Q: What does DD-PBE0 give for Cl on O's site in amorphous In-Zn oxide (In:Zn = 5:1) (mean over sites) (remark: a learned potential made the glass; not checked against measurements; a lower hop is often missed; one hop doesn't show how mobile it is)?
A: The minimum Cl jump barrier, charge state +1 is 1.98 eV.

Q: What does DFT (r2SCAN) give for an H-occupied O vacancy in amorphous In-Sn oxide with In:Sn = 5:1 (average over sites) (remark: a learned potential made the glass; not checked against measurements; in r2SCAN it would probably ionise first at most sites)?
A: The lowest E_m for one H jump from metal to metal, charge +1 is 1.69 eV.

Q: What does HISS give for amorphous indium gallium oxide (1:5 In:Ga) with one O replaced by F (average over sites) (remark: a learned potential made the glass; not checked against measurements; a lower hop is often missed; one hop doesn't show how mobile it is)?
A: The minimum F jump barrier, charge state +1 is 1.53 eV.

Q: What does HISS give for an H-occupied O vacancy in amorphous In-Ta oxide with In:Ta = 5:1 (average over sites) (remark: a learned potential made the glass; not checked against measurements; in r2SCAN it would probably ionise first at some sites)?
A: The lowest E_m for one H jump from metal to metal, charge +1 is 1.26 eV and the E_a,min of the single hop from H on metal to hydroxyl, q = +1 is 1.38 eV.

Q: What does DD-PBE0 give for (N2)_i in a-InGaZnO4 (mean over sites beside voids) (remark: a learned potential made the glass; not checked against measurements; a lower hop is often missed; one hop doesn't show how mobile it is)?
A: The barrier height of the easiest single hop of N2 to a new site, charge state 0 is 1.68 eV.

Task: estimate the DFT (r2SCAN) result for H_O (one H on an O site) in amorphous In-Sn-Zn oxide with In:Sn:Zn = 3:1:2 (average over sites) (remark: a learned potential made the glass; not checked against measurements; only 6 of 12 sites gave a value; in r2SCAN it would probably ionise first at some sites).
Answer: lowest E_m for one H jump from metal to metal, charge +1 1.27 eV

Q: What does hybrid DFT (HSE06) give for H interstitial in amorphous In-Sn-O (In:Sn = 9:1) (mean for 4 sites with 2 indium and 1 tin next to the hydroxyl oxygen) (remark: a learned potential made the glass; not checked against measurements)?
A: The minimum single-hop proton migration barrier to another O, q = +1 is 0.61 eV.

Task: estimate the DD-PBE0 result for the molecular N2 interstitial defect in amorphous InGaO (In/Ga = 2/1) (mean over sites beside voids) (remark: a learned potential made the glass; not checked against measurements; a lower hop is often missed; one hop doesn't show how mobile it is).
Answer: barrier height of the easiest single hop of N2 to a new site, charge state 0 2.18 eV